First-principles data

Q: What does DFT-r2SCAN give for C2GaTa3 (P63/mmc)?
A: The density is 13.44 g/cm³, the energy above competing phases is -7 meV/atom, the cohesive energy is 7.63 eV/atom and the states at Fermi level is 0.08 per eV per atom.

Task: estimate the r²SCAN+rVV10 result for orthorhombic F6Te.
Answer: density 4.17 g/cm³, energy above competing phases -575 meV/atom and cohesive energy 3.34 eV/atom
In experiments on F6Te (phase not stated), the density is 4.006 g/cm³ (82 K, solidified gas).

Q: What does r²SCAN+rVV10 give for La2Sb4Zn (P-4m2)?
A: The density is 6.93 g/cm³, the energy above competing phases is -44 meV/atom, the cohesive energy is 3.99 eV/atom and the states at Fermi level is 0.37 per eV per atom.

Task: estimate the DFT-r2SCAN result for AlIn2N3 (P63mc).
Answer: density 5.98 g/cm³, energy above competing phases 115 meV/atom and cohesive energy 4.29 eV/atom